Computed values

Crystal; Symmetry; System; Method; Remark; Volume per atom [Å³/atom]
GeBiTe3; R-3; -; PBEsol+D3(BJ); -; 30.2
trigonal ordered Ge0.75Si0.25; P3m1; -; GFN1-xTB (tight binding); -; 23.7
orthorhombic IrAuIn2; Pmmm; -; r²SCAN; -; 18.3
NaBTiO4; I-4; -; r²SCAN; -; 12.6
orthorhombic Zr3Pd2PtZn3In3; Imm2; -; PET-OMAD-S (machine-learned potential); -; 17.5
monoclinic Zr8AgAuIn2; C2/m; (001) plane strained biaxially by +2%; PET-MAD-S 1.6 (machine-learned potential); doubtful: it relaxed to a cell whose proportions differ from the given one's by over 8%; 21.8
tetragonal ordered LaRuGe0.5Si0.5; P4mm; under an applied pressure of 4 GPa; r2SCAN+SOC; -; 20.8
orthorhombic CsSrBr3; Pnma; -; PET-OMat-S (machine-learned potential); -; 41.3